Formula; Space group; System; Theory; Remark; Result
Mg2Co3Ga; P63/mmc; -; PET-OMat-S (machine-learned potential); -; "shear modulus (Hill average) 46.07 GPa; Young's modulus (Hill average) 121.3 GPa; elastic constant C11 176.8 GPa; elastic constant C12 95.88 GPa; elastic constant C13 67.21 GPa; elastic constant C33 177.5 GPa"
Sn2SSe3; P2/m; nanosheet, 1 layer; DFT-LDA; doubtful; electron affinity 5.62 eV
Zr3Ge2; P4/mbm; -; DFT (PBEsol); -; density of states within about 0.4 eV of the Fermi level 0.699 states/eV per atom
Mg4Al3GaS10; Cm; -; revTPSS; doubtful: it includes the strain energy of another functional's geometry; energy of mixing from Mg2Ga2S5 and Mg2Al2S5 in the P-3m1 structure 0.108 meV/atom
C15 ThOs2; -; Cu_Os defect, 1 in 16; DFT (r2SCAN); -; "lattice constant a 7.680 Å; mean distance from the doped site to its 6 nearest neighbours 2.703 Å; change in volume per atom -0.554 %"
As; P-3m1; -; rVV10; -; "density of states within about 0.2 eV of the Fermi level 0.155 states/eV per atom; mean Fermi velocity 5.844 10⁵ m/s"
Y3ZrRh4; P4/mmm; neutral Y vacancy (14-fold site), 32-atom cell, from the pure elements; r²SCAN+SOC; doubtful: it includes the strain energy of another functional's geometry; formation energy 3.17 eV
IrCo5; Cm; (010) surface, 5.1 Å film; DFT (PBEsol); -; magnetic moment 1.63 μB/atom
ZrS2Br2; P-1; nanosheet, 2 layers; PET-OMAD-S+D3(BJ) (machine-learned potential); -; cleavage energy 0.42 J/m2
YSc2Sb3; -; film, in (100) orientation,, about 8 Å thick ({110} on the underlying cubic axes), with Er for the outermost Y; DFT (PBEsol); -; work function 4.16 eV
Ag3CuIn; Pnma; (100) surface, 13.9 Å film; vdW-DF2; doubtful; density of states within about 0.2 eV of the Fermi level 0.319 states/eV per atom
LuInI6; C2; -; PET-MAD-S 1.6+D3(BJ) (machine-learned potential); -; volume 39.8 Å³/atom